rev-vdW-DF2 run on CoCl₂ on the Al-precovered (14.3 atoms nm⁻²), Al/Co-terminated CoAl(110) surface, 0.91 nm² cell (remark: an adsorbed state may be short-lived; it may split as it lands) finished: d_min(Co–Al), adsorbate Co to surface Al = 2.29 Å, d_min(Cl–Al), adsorbate Cl to surface Al = 2.23 Å, largest Co-Cl bond length inside the adsorbate = 2.38 Å
PBEsol on HSE06 geometries run on zinc-blende Si₀.₅Ge₀.₅, zinc interstitial, an ordered alloy, charge +1, spin 1/2, about Td symmetry, nucleus: Ge with 4 Si at 2.40 to 2.41 Å, 4.9 Å from the atom with the most spin, mean of 4 alike (remark: another electronic state than HSE06's; not a gapped ground state in this method; the isotropic part lacks core polarization) finished: isotropic ⁷³Ge hyperfine constant = 0.13 MHz, ⁷³Ge dipolar hyperfine constant T (A∥ = a_iso + 2T) = 0.00 MHz
DFT-LDA run on Mn substituting for Ni at the (101) twin boundary in MnP-type NiSi, 1.98 solute atoms per nm² (remark: a lower structure may exist; the solute's site lies off the boundary plane) finished: magnetic moment of the Mn solute = 2.56 Bohr magnetons
r2SCAN ΔSCF on r2SCAN+rVV10 geometries run on hydroxylated wurtzite ZnO(0001), with 5.6 bridging OH per nm², surface Zn atom (bonded to 3 O, and to O of the adsorbate; 1.4 Å below the adsorbate-free surface's top heavy atom) beside the adsorbed product of the step OH* + EtOH → OEt* + H2O, coverage 0.92 per nm² (remark: the slab has an unscreened polarization field; the product may have lower forms) finished: Zn 2p3/2 XPS shift due to final-state effects, measured from the substrate's own peak = 0.09 eV
DD-r2SCAN + one-dimensional multiphonon theory with HSE06 coupling run on hexagonal lanthanum(III) oxide, native oxygen interstitial, net spin 0 μB at charge 0 and 1 μB at charge -1, in a metastable form at charge -1 (remark: one charge is never the lowest (negative U); from an extrapolated curve; such values missed their lab check badly, and real capture can be far faster) finished: electron trapping cross-section at 300 K, direct multiphonon mechanism, trap charge 0 before capture = 8.1e-15 cm²
PBEsol on r2SCAN geometries run on (110) face of GaAs with no adsorbed species, recoil ejection of Ga from the surface, kick 25° from the outward normal at a random open azimuth to the Ga atom, which has 3 Ga-As bonds to the surface and lies 0.66 Å below the highest atom, 1.35 nm² cell at 0 K (remark: not checked against measurements) finished: unrelaxed removal energy of neutral Ga (all atoms fixed) = 5.97 eV
GGA-PBEsol run on bare Mo(110), band of the antisymmetric N-C stretch of CH3 bonded to N (mixed with the rock of CH3 bonded to N; one mode per cell) at the reacting site before the step NMe2* → MeN=CH2* + H* (earlier: NMe2 is adsorbed alone), 1.1 nm² cell finished: mean internuclear distance r of the bonds taking part in the stretch = 1.464 Å
optB88-vdW//rev-vdW-DF2 run on SiH₃N(CH₃)₂ adsorbed on the Si-terminated NiSi₂(111) surface pre-covered by 8.7 Cl nm⁻², 1.15 nm² cell (remark: the same calculation in rev-vdW-DF2 missed its lab check on clean surfaces; the surface itself rearranges) finished: binding energy to the surface (negative if bound) = -0.54 eV
HSE06 hybrid DFT run on galena (PbS) (Fm-3m), B on Pb's site finished: d_min(B–S), q = +1 = 1.82 Å, B off-site displacement, q = +1 = 1.41 Å
r2SCAN meta-GGA run on amorphous oxide of Ga and Zn in the atomic ratio 1:1, H atom (of a hydroxyl; nearest O at 0.992 and 1.64 Å; its O has Zn at 1.99 Å (which has 4 O), Zn at 2.01 Å (4 O), Zn at 2.18 Å (3 O)) at interstitial H (charge -1; as a hydroxyl; nearest metals Zn at 2.3 Å, Zn at 2.5 Å, Zn at 2.6 Å, Zn at 2.6 Å and Ga at 2.8 Å) (remark: such values missed their lab check, which had only other elements; a learned potential made the glass; metals trap two of the electrons) finished: quadrupolar coupling C_Q(²H) = 0.209 MHz, electric-field-gradient (EFG) asymmetry η = 0.07
RPBE on rescaled r2SCAN geometries run on Cu₃Al (Pmmn), freestanding 0.89 nm (001) film, with the a axis shorter than b, 8 atomic layers, both faces Al/Cu-terminated and cut 0.77 Å above the next Cu layer, 300 K, current along [010] (remark: not checked against measurements) finished: Sharvin conductance per unit width with EF shifted by -0.2 eV = 10.2 G₀/nm, Sharvin conductance per unit width with EF shifted by -0.1 eV = 9.46 G₀/nm, Sharvin conductance per unit width with EF shifted by +0.1 eV = 9.56 G₀/nm, Sharvin conductance per unit width with EF shifted by +0.2 eV = 10.0 G₀/nm
rev-vdW-DF2 run on alpha-cristobalite SiO₂ (101) surface carrying 4.9 × 10¹⁴ single silanols/cm², band of the Si-O stretch of O bonded to Hf and Si (one mode per cell) at the reacting site after the step Hf-O-H* + InMe3 → Hf-O-InMe2* + CH4 (earlier: HfCl4 binds at O-H and loses Cl as HCl, then H2O replaces the grafted group's Cl with OH, releasing HCl (three times)), 1.6 nm² cell (remark: the product may have lower forms) finished: mean internuclear distance r of the bonds taking part in the stretch = 1.621 Å
LAK on r2SCAN geometries run on amorphous oxide of In and Ga in the atomic ratio 3:1, In atom (bonded to 6 O at 2.10 to 2.22 Å), defect-free, quenched sample 8 (remark: such values missed their lab check, which had only other elements; a learned potential made the glass) finished: ¹¹⁵In nuclear quadrupole coupling constant (C_Q) = 132 MHz
r2SCAN meta-GGA run on amorphous oxide of In and Zn in the atomic ratio 1:3, O atom (bonded to 2 In and 2 Zn; 2.19 Å from the defect) at an O vacancy (charge +2; the missing O was bonded to 1 In and 2 Zn; nearest metals Zn at 2.2 Å, In at 2.2 Å, Zn at 2.2 Å, Zn at 2.5 Å and Zn at 2.8 Å) (remark: not checked against measurements; a learned potential made the glass; without the cell's charged background, about 0.2 eV higher per unit of positive charge; with the core hole its sign may differ) finished: ΔEB(O 1s, initial state) with respect to the pristine-film O average = 0.31 eV, initial-state contribution to the O 1s binding energy shift, referenced to the same atom with no defect present = 0.21 eV
harmonic transition-state theory on rev-vdW-DF2 run on reaction TiI4* → TiI3* + I* on Al-terminated γ-TiAl(110) precovered with 8.8 CH3 per nm², 1.37 nm² cell (remark: this method missed its lab check on clean surfaces' barriers; the layer has a lower arrangement that the search missed; the surface itself rearranges; counts from the reactant's rearranged layer; the search may have missed a lower arrangement of the layer; may include a further rebuilding of the surface; the layer is metastable; any barrier to entering the layer is left out; may be too fast, as any rise to the separated fragments isn't counted; DFT didn't follow the whole path) finished: log10 of the reactive sticking coefficient at 300 °C, neglecting site blocking by the layer = -3.3
r2SCAN+rVV10 run on Cr(001)/P4mm-PbZr₀.₅Ti₀.₅O₃(001)/Cr(001) junction in short circuit, 17 cation planes thick, ending in PbO, ordered alloy, bcc Cr strained to fit the film, abrupt single-domain model, planes counted from the interface that the polarization points away from (remark: not checked against measurements) finished: electronic density of states D(EF) in cation layer 13 = 0.00054 per eV per cation, electronic density of states D(EF) in cation layer 14 = 0.0019 per eV per cation, electronic density of states D(EF) in cation layer 15 = 0.011 per eV per cation, electronic density of states D(EF) in cation layer 16 = 0.28 per eV per cation, electronic density of states D(EF) in cation layer 17 = 0.16 per eV per cation
r2SCAN meta-GGA run on rhombohedral lanthanum aluminum oxide, hafnium-nitrogen pair (Hf(Al)–N(O)), in its lowest form at each charge (remark: rough, as the host's stress is far from linear; not checked against measurements) finished: Ω_rel at q = 0 = 17.9 Å3, biaxial strain coefficient of the formation energy, (001) plane, tensile strain positive, charge state q = 0 = -362 meV/%, dE_f/dε for uniaxial stress ∥ [100] (ε > 0 in tension, q = 0, min. over orientations) = -116 meV/%, maximum ∂E_form/∂ε over orientations, uniaxial tension along [100] with lateral relaxation, charge state 0 = -15 meV/%
HSE06 hybrid DFT run on alpha-germanium, carbon-nitrogen pair (C(Ge)–N(Ge)), in its lowest form at each charge finished: E(-1/0) - E_VBM = 0.34 eV, pressure derivative of the (0/-1) level position above the valence-band maximum = -5 meV/GPa, pressure coefficient of the energy separation from the (0/-1) level up to the CBM = 56 meV/GPa
HSE06 on r2SCAN geometries run on amorphous form of InGaZnO₄, In atom (neighbours O at 2.11, 2.13, 2.17 and 2.23 Å; H at 1.79 Å; nearest metal Zn at 3.02 Å; 1.79 Å from the defect) at an O vacancy with one H 2.3 Å away (charge -1; as H on metal; the missing O was bonded to 3 In and 1 Ga; the metals nearest to the vacant site are In at 1.9 Å, In at 1.9 Å, Ga at 2.1 Å, In at 2.6 Å and Ga at 3.6 Å) (remark: such values missed their lab check, which had only other elements; a learned potential made the glass; it may ionize in a larger cell; metals trap two of the electrons, and in HSE06 such forms are almost never as stable as charge +1) finished: ¹¹⁵In nuclear quadrupole coupling constant (C_Q) = 255 MHz, electric-field-gradient (EFG) asymmetry η = 0.78
r2SCAN+rVV10 run on PH₃ on clean TiC(100), coverage 0.82 per nm², reacted: split into PH2 (on C and Ti) and H (on C), 1 P-H bond opened (remark: this method missed its lab check; other products may be lower) finished: reactive adsorption energy relative to the gas-phase molecule (negative = exothermic) = -1.57 eV
HSE06-D3(BJ)//r2SCAN+rVV10 run on fluorinated rutile SnO2(110), with 9.3 F per nm², reaction Sn* + 4 F* + 3 CH3OH(g) → Sn vacancy + SnF(OCH3)3(g) + 3 HF(g) at a top Sn atom (originally bonded to 5 O and 1 F), 1.29 nm² cell (remark: r2SCAN+rVV10 missed its lab check on which materials etch; sensitive to the slab's thickness; the last uptake includes an O atom's return to its site) finished: overall reaction energy, normalized per atom removed = 6.49 eV
ωB97M-V/SMD//B3LYP-D4 run on rupture of the Si–O linkage of SiH(CH₃)₂–OSiH₃ by aqueous HF, as a cluster model of a silylated oxide or low-k film, 3 further explicit waters, etchant at 1 mol/L, associative path (remark: this method missed its lab check) finished: G(reactant complex) − G(separated reactants) at 25 °C = 28.8 kJ/mol, Gibbs free energy of the intermediate (adduct) relative to the separated reactants at 25 °C = 81.9 kJ/mol, Gibbs free energy of TS2 (Si–O bond cleavage with 2 H transfers) relative to the separated reactants at 25 °C = 85.9 kJ/mol, Gibbs energy ΔG of the post-reactive complex relative to the reactants at infinite separation (25 °C) = 20.6 kJ/mol
HSE06 hybrid DFT run on Sb on Bi's site in free-standing monolayer BiOCl (remark: such sites, shapes and spins missed their lab check) finished: net spin magnetic moment (q = +2) = 0.0 Bohr magnetons, shortest Sb–O bond length, charge state +2 = 2.00 Å, Bader charge of Sb for the defect in charge state +2 = 2.81 e, net spin magnetic moment (q = +1) = 1 Bohr magnetons, shortest Sb–O bond length, charge state +1 = 2.05 Å, Bader charge of Sb for the defect in charge state +1 = 2.34 e
HSE06-D3//r2SCAN+rVV10 run on BCl3 adsorbed on bare monoclinic ZrO2(001), coverage 0.93 per nm², reacted: split into BCl2 (on O and Zr) and Cl (on Zr), 1 B-Cl bond opened (remark: not checked against measurements; the surface is metastable, as it has a lower form; other products may be lower) finished: reactive adsorption energy relative to the gas-phase molecule (negative = exothermic) = -4.83 eV